Formula & Symmetry & System & Functional & Remark & Result & experiment \\
\hline
rearrangement of the cyclic adsorbate C(CH)CCHCHCH to adsorbed CHCCHCHCHC on the silicon-terminated (011) facet of IrSi in the b < a < c setting & - & - & r²SCAN+rVV10//rev-vdW-DF2 & not checked against measurements & reaction energy (each species adsorbed separately) 0.87 eV & - \\
Mo(110) (clean) vs. a-SiO$_{2}$ (4.1 OH nm⁻²) & - & initial uptake of (cyclopentadienyl)indium with no inhibitor, precursor supplied at 10 Pa & transition-state theory on r²SCAN+rVV10 (no better than guessing on published processes) & this method missed its lab check on sticking probabilities; first steps on ideal surfaces, not a film's selectivity; one patch of a glass that a learned potential made; the reference surface relaxed to a lower form; the slab has a lower form; this approach missed its lab check on selectivity; uptake on Mo(110) may be too high & log10 of the uptake rate on Mo(110) over that on SiO2 (150 °C) 2.7; log10 of the uptake rate on Mo(110) over that on SiO2 (250 °C) 2.8; log10 of the uptake rate on Mo(110) over that on SiO2 (350 °C) 2.8 & - \\
gaseous LaS⁺ & - & singlet, cation of: lanthanum monosulfide & ωB97X-D3(BJ) & - & La-S distance 2.318 Å & - \\
low quartz (silicon dioxide) & - & P$_{\mathrm{O}}$ defect, charge -1, atom: Si with 3 O at 1.64 to 1.66 Å and 1 P at 2.10 Å, 2.1 Å from the defect & DFT-r2SCAN & - & Bader charge of Si (ground state) 2.94 e; change in the Bader charge of Si (from the perfect crystal) -0.29 e & - \\
[CdF(H$_{2}$O)$_{5}$]⁺(aq) + F⁻(aq) ⇌ [CdF$_{2}$(H$_{2}$O)$_{4}$](aq) + H$_{2}$O & - & - & ωB97M-V/C-PCM//B3LYP-D4 with no outer waters & the same calculation in ωB97M-V/SMD missed its lab check & log10 of the binding constant at 25 °C 10.6 & - \\
InAs (F-43m) with 6.25% of the In atoms replaced by Ge (1.1×10²¹ cm⁻³) & - & periodic doping, neutral charge state, lattice vectors held at pristine r2SCAN+rVV10 values, SOC off & TASK on r²SCAN geometries & not checked against measurements & number of free electrons per dopant 1 & - \\
non-crystalline SiC hydrogenated to 42 at.% H (cell formula Si$_{40}$C$_{44}$H$_{60}$) & - & reaction Si-C + HF → Si-F + H-C of one molecule with one Si-C bond, one representative site: d(Si–C) = 1.92 Å, attacked Si neighbors 4 C, leaving C neighbors 2 H + 2 Si, ∠Si–C–X = 103°, 109°, 120° from this bond & rev-vdW-DF2 on r²SCAN+rVV10 geometries & not checked against measurements; the glass is a bond-switching model & energy of the molecule beside the bond before it reacts (relative to the free gas and the empty glass) 0.54 eV & - \\
gaseous Sb(CF3)Cl2 & - & name: dichloro(trifluoromethyl)antimony & ωB97M-V//ωB97X-D3(BJ) & - & Cl 3p share of the orbital emptied by vertical ionization 31 %; Sb 5p share of the orbital emptied by vertical ionization 29 %; Sb 5s share of the orbital emptied by vertical ionization 12 %; F 2p share of the orbital emptied by vertical ionization 12 %; C 2p share of the orbital emptied by vertical ionization 8 %; C 2s share of the orbital emptied by vertical ionization 4 % & - \\
La3Ni2B2N3 & I4/mmm & r2SCAN structure & DFT-HSE06 & - & mean Fermi velocity 6.60 ×10⁵ m/s & - \\
wurtzite-structure AlN with 8.33% of its cation sites occupied by Ga & - & fully relaxed, single Al$_{44}$Ga$_{4}$N$_{48}$ SQS & DFT-HSE06 & this method missed its lab check & calculated band gap (counting any defect levels) 5.4 eV & - \\
In-Ga-Zn oxide (amorphous, 1:1:4 metal atomic ratio) & - & Ga atom (bonded to 4 O; 3.56 Å from the defect) at interstitial H (charge -1; as H on metal; nearest metals Zn at 1.7 Å, In at 2.0 Å, Zn at 2.4 Å, Zn at 3.1 Å and Ga at 3.3 Å) & LAK on r²SCAN geometries & such values missed their lab check; a learned potential made the glass; usually not the lowest form at this charge & quadrupole coupling C_Q of ⁷¹Ga 21.7 MHz & - \\
hydroxylated bixbyite Y$_{2}$O$_{3}$(111) (3.1 bridging OH/nm²) after adsorption of 4.1 HF/nm² & - & surface area of 1.94 nm² per cell & r²SCAN+rVV10 & - & mean Bader charge (added H bonded to 1 O) 0.56 e; mean H-O bond length (added H bonded to 1 O) 0.963 Å & - \\
titanium diboride & No. 191 & Si$_{\mathrm{Ti}}$ defect & PBEsol on r²SCAN geometries & not checked against measurements; may not be converged with the cell's size & solution energy (against bulk Si and bulk Ti) 5.86 eV & - \\
otherwise H-covered Si(001)-2×1 & - & reaction GeCl2(g) → GeCl2* (addition to dangling bonds; the Ge atom bridges the two sites) at the two atoms of one dimer (bare Si and bare Si), 2.36 nm² cell & HSE06-D3(BJ)//r²SCAN+rVV10 with a ωB97M-V cluster correction & not checked against measurements; one of the step's bonds has already formed & adsorption energy before reaction (negative if bound) -2.38 eV & - \\
gaseous Fe(C6H6) & - & name: (benzene)iron & binary-encounter-Bethe (BEB) theory on Hartree-Fock orbitals with an ωB97M-V threshold & not checked against measurements; Hartree-Fock's electronic state may differ from DFT's; spin-contaminated & total electron-impact ionization cross section at 8 eV 0.712 Å²; total electron-impact ionization cross section at 10 eV 1.66 Å²; total electron-impact ionization cross section at 12 eV 2.59 Å²; total electron-impact ionization cross section at 15 eV 4.32 Å²; total electron-impact ionization cross section at 20 eV 7.55 Å²; total electron-impact ionization cross section at 30 eV 12.3 Å² & - \\
indium gallium zinc oxide & No. 10 & F$_{\mathrm{i}}$ defect, Ga and Zn ordered in rows, charge 0, spin 1/2, about Cs symmetry, nucleus: Zn with 4 O at 1.96 to 1.99 Å, 3.53 Å from the atom with the most spin, mean of 2 alike & DD-PBE0 on HSE06 geometries & the isotropic part lacks core polarization & isotropic ⁶⁷Zn hyperfine coupling a -8.22 MHz; axial ⁶⁷Zn hyperfine coupling b (A∥ = a + 2b) 0.83 MHz & - \\
protolytic cleavage of a ligand from WF6 by (CH3)2NNH2 yielding W(CH3N(CH3)NH)F5 and HF in the gas phase & - & - & PBE0-D3(BJ)//ωB97X-D3(BJ) & the same calculation in ωB97M-V missed its lab check on activation energies & activation enthalpy at 298 K (from separated reactants, singlet path) 59.5 kJ/mol & - \\
In-Ga-Zn oxide (amorphous, 2:2:1 metal atomic ratio) & - & Ga atom (bonded to 5 O; to 4 O without the defect; 2.35 Å from the defect) at interstitial H (charge -1; as a hydroxyl; nearest metals Ga at 2.3 Å, In at 2.5 Å, In at 2.7 Å, In at 2.9 Å and Zn at 3.2 Å) & HSE06 on r²SCAN geometries & such values missed their lab check; a learned potential made the glass; metals trap two of the electrons, and in HSE06 such forms are almost never as stable as charge +1 & quadrupole coupling C_Q of ⁷¹Ga -19.8 MHz & - \\
zirconium oxide & No. 29 & vanadium-for-zirconium substitution & DFT-r2SCAN & - & local moment on the V atom (charge -2, in its PAW sphere) 2.52 μB & - \\
beta-trisilicon tetranitride & No. 176 & O$_{\mathrm{N}}$-V$_{\mathrm{N}}$ pair, net charge 0, C1 with pseudo-Cs symmetry & RPBE at r²SCAN's lattice & - & mean distance from O to 2 Si neighbours (for the defect's O) 1.669 Å & - \\
amorphous Al$_{2}$O$_{3}$ film surface with an areal OH density of 7.2/nm² & - & reaction O-H* + MoO2Cl2 → O-MoO2Cl* + HCl at a full inhibitor layer of chlorotrimethylsilane (bound by SiMe3Cl + H* → SiC3H9* + HCl; 2.7 per nm²), 1.11 nm² surface unit cell, gas-phase pressure of 10 Pa & transition-state theory on ωB97M-V//r²SCAN+rVV10 & not checked against measurements; one patch of a glass that a learned potential made; the slab has a lower form; with estimated vibrations & Arrhenius activation energy of the reaction from the adsorbed state (400 °C) 0.82 eV; log10 of the rate constant of the reaction from the adsorbed state in s⁻¹ (400 °C) 7.1; log10 of the reverse rate constant in s⁻¹ (400 °C) 8.3; log10 of the reaction probability per collision (400 °C) -6.6 & - \\
nickel monosilicide & No. 62 & aluminum diffusing by the vacancy mechanism, at a Si lattice site with a paired Si vacancy, cell axes ordered b < a < c & optB86b-vdW on r²SCAN geometries & not checked against measurements & solute-vacancy binding energy (positive if they attract) -0.05 eV & - \\
C diffusion along the Σ = 5 symmetrical [001] tilt boundary on the (310) plane in body-centred cubic Mo & - & - & DFT-r2SCAN & this method missed its lab check & migration barrier of the interstitial C (along [001]) 1.70 eV; migration barrier of the interstitial C (along [1-30]) 1.70 eV & - \\
isolated neutral Fe–Lu atom pair & - & lowest-lying state found, central collision (b = 0), energy in the centre-of-mass frame & scalar-relativistic LDA & not checked against measurements & distance of closest approach (at 1000 eV) 0.628 Å; distance of closest approach (at 3000 eV) 0.4557 Å & - \\
B2 LuCd & - & - & RPBE & - & lattice constant a 3.722 Å & a = 3.64 Å (CsCl type, 298 K) \\
InP & F-43m & ordered alloy with C on 1 of 8 In sites, neutral In7CP8 cell of symmetry F-43m, in shear on (111) along [11-2], other stresses relaxed & DFT-r2SCAN & - & strain energy (at 21% shear strain) 55.8 meV/atom; strain energy (at 22.8% shear strain) 63.2 meV/atom; strain energy (at 24.5% shear strain) 67.9 meV/atom & - \\
gaseous TiI2 & - & name: titanium diiodide & PBE0-D3(BJ)//ωB97X-D3(BJ) & the singlet is spin-contaminated, so the true gap is probably about twice this & electronic energy of the singlet relative to the triplet 0.42 eV & - \\
H$_{3}$PO$_{4}$ attack on a Si(OH)$_{3}$-N(CH$_{3}$)$_{2}$ cluster representing SiCN with Si–N bond rupture in aqueous medium & - & extra explicit waters: 3, etchant: 1 M, mechanism: associative & LC-ωPBE-D3(BJ)/SMD//B3LYP-D4 & this method missed its lab check; the change with temperature is unreliable; ωB97M-V's Si-N barriers are far below those from measured etch rates & log10 of the Eyring rate per bond in s⁻¹ (80 °C, 1 mol/L of etchant) 8.0; log10 of the Eyring rate per bond in s⁻¹ (160 °C, 1 mol/L of etchant) 9.0 & - \\
intermediate in the insertion HfCl$_{4}$(g) + SiF$_{2}$(g) → Hf(SiClF$_{2}$)Cl$_{3}$(g) & - & spin multiplicity 1, containing both the breaking and the forming bonds & PBE0-D3(BJ)//ωB97X-D3(BJ) & not checked against measurements & enthalpy at 298 K relative to the separated reactants -43.4 kJ/mol & - \\
4H-carborundum & - & Mg$_{\mathrm{Si}}$-H$_{\mathrm{i}}$ pair, 4H polytype, charge 0, spin 1/2, on the quasi-cubic site of Si, about C1 symmetry, nucleus: Mg with 1 H at 1.75 Å and 5 C at 2.00 to 2.60 Å, part of the defect, 2.07 Å from the atom with the most spin & DFT-HSE06 & the sign means little, as η is near 1 & quadrupole coupling eQVzz/h of ²⁵Mg -22.6 MHz; field-gradient asymmetry η 1 & - \\
the gas-phase dissociative ionization e⁻ + SO(OH) → SO⁺ + OH + 2 e⁻ & - & - & B2GP-PLYP-D3(BJ)//ωB97X-D3(BJ) & not checked against measurements & thermochemical threshold energy at 0 K 13.09 eV & - \\
Hf$_{0.5}$Zr$_{0.5}$O$_{2}$ in the tetragonal P42/nmc phase & - & Hf$_{16}$Zr$_{16}$O$_{64}$ SQS supercell, one configuration, matched to the polar phase's (111) plane at -3% biaxial strain, own lowest-energy orientation & DFT-PBEsol & not checked against measurements; the tetragonal cell is distorted, and is tetragonal only on average & shortest edge of the pseudocubic cell 5.127 Å; middle edge of the pseudocubic cell 5.145 Å; longest edge of the pseudocubic cell 5.376 Å & - \\